Computed values

| crystal | symmetry | case | theory | remark | result |
|---|---|---|---|---|---|
| the gas-phase reaction MoOCl4 + Si(OCH3)(OSiH3)3 → Mo(OSi(OSiH3)3)(CH3O)Cl4 | - | second reactant: a molecular model of a methoxy group; surface modeled: silica | ωB97X-D3(BJ) | - | Hirshfeld atomic charge q(Mo) in the product 0.85 e; net atomic charge on the product's reaction-site Si from Hirshfeld population analysis 0.61 e |
| monoclinic hafnium oxide | - | Ti_Hf-O_i, charge -1, spin 1/2, about C1 symmetry, nucleus: Ti with 7 O at 1.86 to 2.52 Å, part of the defect, 3.61 Å from the atom with the most spin | PBEsol on HSE06 geometries | not checked against measurements; this charge is never the stable one; the sign means little, as η is near 1 | quadrupole coupling constant eQV_zz/h for titanium-47 -25.0 MHz |
| (2×2)-O/Ru(0001), 0.25 ML in hcp hollow sites | - | band of the umbrella of CH3 bonded to Ru (one mode per cell) at the reacting site after the step Pt(MeCp)Me3 → Pt(MeCp)Me2* + Me*, computational cell 1.0 nm² in area | rev-vdW-DF2 | such values missed their lab check in r2SCAN+rVV10; the product may have lower forms | band position (harmonic approximation) 1119 1/cm |
| zinc-blende gallium arsenide | F-43m | Si_As-Li_i, charge 0, C3v symmetry, local vibrational mode: the 4th highest of 4, shared by the defect's Si and Li | r²SCAN | - | harmonic wavenumber ν̃ 346 1/cm; vibrational frequency in the harmonic approximation with lithium-6 rather than lithium-7 in the defect centre 359 1/cm; harmonic vibrational frequency with silicon-30 substituted for the defect's silicon-28 atom 343 1/cm |
| magnesium oxide | Fm-3m | B_Mg-Va_O, charge 0, Cs symmetry, atom: the defect's B, with 2 O and 3 Mg as neighbours | r²SCAN | - | largest principal self-force constant with all other atoms frozen 16.1 eV/Å²; on-site force constant along the intermediate principal axis (all other atoms fixed) 14.3 eV/Å²; smallest eigenvalue of the on-site force-constant matrix with all other atoms held fixed 8.56 eV/Å² |
| α-cristobalite SiO2(101) with 4.9 single silanols per nm² | - | etch step (*O)SiF3 + HF(g) + NH3(g) → *OH + NH3(g) + SiF4(g) (HF breaking the last Si-O back bond, with NH3 as the proton's relay), 1.63 nm² cell | transition-state theory on HSE06-D3(BJ)//r2SCAN+rVV10 | r2SCAN+rVV10 missed its lab check on barriers; a barrierless path may exist; a higher saddle may lie on the way; a lower path may exist; a proton is already shared or passed in the adsorbed state; the products lie above the transition state; the saddle covers only a later part of the step | log10(k/s⁻¹) for barrier crossing from the adsorbed state at 25 °C 2.2; log10(k/s⁻¹) for barrier crossing from the adsorbed state at 250 °C 7.2; log10(k/s⁻¹) for barrier crossing from the adsorbed state at 600 °C 9.9 |
| the reaction Ir(EtCp)(chd)* → Ir(cyclo[CH2CHCHCHCHCH])(EtCp)* + H* on Ir(211) precovered with 7.7 O per nm² | - | 1.82 nm² cell, chd: 1,3-cyclohexadiene | harmonic transition-state theory on r2SCAN+rVV10//rev-vdW-DF2 | the same calculation in rev-vdW-DF2 missed its lab check on clean surfaces' barriers; a lower path may have been missed; may be too fast, as any rise to the separated fragments isn't counted | log10(reaction probability per collision from the gas) at 300 °C, site blocking by the layer ignored 0.0 |
| a shorted capacitor of wurtzite Al0.75Y0.25N (0001) between Zr(0001) electrodes | - | 8 cation planes thick, ordered alloy with zigzag chains of the rarer cation, hcp Zr strained to fit the film, single domain | r2SCAN+rVV10 | not checked against measurements; an interface reacted; a band edge is near the Fermi level in r2SCAN+rVV10, so carriers may spill into the film | out-of-plane E-field in the film (negative if depolarizing) 6.8 MV/cm |
| monoclinic ZrO2 | P21/c | Be on Zr's site, charge -1, spin 1/2, about C1 symmetry, nucleus: O with 3 Zr at 2.10 to 2.20 Å and 1 O at 2.19 Å, 2.19 Å from the atom with the most spin | r2SCAN on HSE06 geometries | this charge is never the stable one | ¹⁷O nuclear quadrupole coupling e²Qq/h -5.52 MHz; Voronoi atomic spin population ρ 0.327 electrons |
| oxidative attack of H2O2 together with HCl on the Si–Si bond of the silicon model cluster SiH(SiH3)F-SiH3 in water | - | +3 explicit H2O, [etchant] = 1 mol/L, preassociated, alternative to the lowest path, single-step oxidation | ωB97M-V/SMD//B3LYP-D4 | this method missed its lab check | overall free-energy barrier ΔG‡ (25 °C, largest climb from the reactants or any earlier minimum) 99.0 kJ mol⁻¹ |
| alpha-Al2O3 | R-3c | N on O's site next to a vacancy of O, net spin 0 μB at charge +1 and 1 μB at charge 0 | r²SCAN | this method missed its lab check | transition level ε(0/1+) measured from the VBM 3.24 eV; transition level ε(0/1+) measured down from the CBM 3.91 eV |
| amorphous oxide with a metal composition of In:Ga:Zn = 1:3:6 | - | O atom (bonded to 1 In, 2 Ga and 1 Zn; 3.91 Å from the defect) at interstitial H (charge -1; as H on metal; nearest metals Zn at 1.6 Å, Zn at 1.8 Å, Ga at 2.5 Å, Zn at 3.1 Å and Zn at 3.3 Å) | LAK on r2SCAN geometries | such values missed their lab check; a learned potential made the glass; usually not the lowest form at this charge | ¹⁷O quadrupolar coupling constant C_Q 3.00 MHz |
| HfO2(-111) (monoclinic, fluorinated surface, 18.3 F/nm²) | - | reaction Hf* + 4 F* + Sn(acac)2(g) → Hf vacancy + HfF3(acac)(g) + SnF(acac)(g) at a top Hf atom (originally bonded to 6 F; already out on the surface, 6.3 Å from its lattice site), surface: rebuilt, cell area: 1.31 nm² | RPBE//r2SCAN+rVV10 | r2SCAN+rVV10 missed its lab check on which materials etch; the surface has many rebuilt forms, and lower ones may exist; the surface is metastable, as it has a lower form | ΔE_overall per atom removed 0.39 eV |
| AlTi2N | P63/mmc | niobium diffusion via vacancies, Al-site substitutional–vacancy pair, vacancy also on the Al site | PBEsol on r2SCAN geometries | not checked against measurements | impurity–vacancy binding energy (positive if attractive) 0.02 eV |
| CH/θ-CuAl2(101) (Al/Cu-terminated) | - | slab area 1.41 × 10⁻¹⁴ cm² per cell | rev-vdW-DF2 | not checked against measurements | integral formation energy per adsorbate at 0.7 nm⁻², CH4(g)/H2(g) references 1.64 eV; integral formation energy per adsorbate at 2.1 nm⁻², CH4(g)/H2(g) references 1.58 eV |
| SiH3(NMe2) adsorbed on zinc-blende ZnS(110), with one H2S for each top Zn, a third of them split into SH and H | - | 0.82 intact molecules per nm² | r2SCAN+rVV10 | the surface is metastable, as it has a lower form; at best metastable, as a reacted form is lower in r2SCAN+rVV10 | energy cost of deforming the surface to its adsorbed geometry 0.17 eV; distortion energy of the adsorbate, E_dist,ads 0.05 eV; adsorbate-surface interaction energy relative to the deformed fragments -0.76 eV; Ec^nl contribution to E_ads -0.27 eV |
| vacancy-compensated Mg-doped Pca2₁ Hf0.5Zr0.5O2, Mg on 3.12% of cation sites and vacancies on 1.56% of O sites | - | epitaxially strained to the (001) plane of the polar phase at +3% biaxial strain, in its own lowest-energy orientation, single Zr16Hf15MgO63 SQS | GGA-PBEsol | not checked against measurements | smallest of the three pseudocubic lattice parameters 4.945 angstrom; intermediate-length cell edge in the pseudocubic setting 5.184 angstrom; longest pseudocubic lattice parameter 5.391 angstrom |
| (110)-oriented germanium in which every top surface atom carries one H atom | - | etch step (*Ge)(*GeH)2Ge• + CH2F2(g) → (*Ge)(*GeH)2GeF + CH2F(g) (the dangling bond taking F from CH2F2), simulation box with 1.36 nm² in-plane area | HSE06-D3(BJ)//r2SCAN+rVV10 | its k-points omit Γ, so the gap may be too wide | calculated electronic band gap of the thin slab prior to the step, with surface states included 1.14 eV; slab valence band maximum (VBM) including surface states, relative to vacuum, before reaction -5.04 eV; slab LUMO energy vs. vacuum before the reaction step -3.90 eV; calculated HOMO–LUMO gap of the thin slab at the transition state, including surface states 1.13 eV; calculated electronic band gap of the thin slab model at the end of the step, including surface states, with any evolved gas removed 2.48 eV; highest occupied energy level of the slab relative to vacuum after the reaction step and removal of any gaseous product -5.35 eV |
| wurtzite zinc oxide | - | Sb_Zn, q = +2, S = 1/2, n_def = 1 × 10²⁰ cm⁻³, no scattering by free electrons or holes | HSE06 (partly with r2SCAN force constants) + T-matrix and Boltzmann transport | the same calculation in r2SCAN missed its lab check on dopants that give free carriers; leaves out scattering by the defect's spin or reorientation; the longest shear waves are probably too slow | mean rate of pure mass-difference scattering of phonons by defects at 0.5 THz 0.0083 ns⁻¹; mean rate of pure mass-difference scattering of phonons by defects at 1 THz 0.14 ns⁻¹ |
| niobium | Im-3m | pair of substitutional tantalum (replacing niobium) and interstitial oxygen atoms, 108-site cell, d_pair = 5.07 Å, 1 host neighbor in common, CN(O–Nb) = 6 | PBEsol on rescaled r2SCAN geometries | not checked against measurements | pair binding energy (positive when binding is favorable) 0.051 eV |
| gas-phase dissociative ionization e⁻ + Hf(NMe2)3(SMe) → Hf(NMe2)2(SMe) + NMe2⁺ (rearranged) + 2 e⁻ | - | - | ωB97M-V//ωB97X-D3(BJ) | not checked against measurements | thermodynamic threshold (T = 0 K) 9.99 eV |
| bare W(110) | - | ordered monolayer of the phosphonic acid C7H9O3P (R-PO(OH)2 → RPO3H* + ½ H2, R = benzyl), 4.04 molecules per nm², 2 per cell | rev-vdW-DF2 | this kind of calculation missed its lab check; such changes were mostly too negative | Φ_coated − Φ_uncoated -2.46 eV |
| tungsten diselenide | - | Se PKA, 2H stacking, PKA with 3 bonded W, 150-atom cell, 0 K, lattice from r2SCAN+rVV10, launched along [-1 0.24 0.76 0.03] (38° from a bonded neighbour), path 1.0 Å from the Se atom 3.1 Å in front, one trajectory with 27.1 eV recoil energy | r2SCAN molecular dynamics | - | PE at 5.48 fs, referenced to the perfect lattice 1.39 eV; PE at 8.34 fs, referenced to the perfect lattice 3.39 eV; PE at 12.93 fs, referenced to the perfect lattice 7.80 eV; PE at 18.13 fs, referenced to the perfect lattice 11.21 eV; PE at 28.34 fs, referenced to the perfect lattice 11.56 eV; PE at 42.79 fs, referenced to the perfect lattice 9.78 eV |
| gas-phase dissociative electron attachment e⁻ + SeMe(NHtBu) → SeMe⁻ + NHtBu | - | - | CCSD(T)//ωB97X-D3(BJ) | not checked against measurements | thermodynamic threshold (T = 0 K) 0.61 eV |